First-principles data

[DFT (LDA)] tetragonal ordered In0.5Al0.5S(100) [I4/mcm], 11.7-Å-thick slab: density of states within about 0.2 eV of the Fermi level = 0.110 states/eV per atom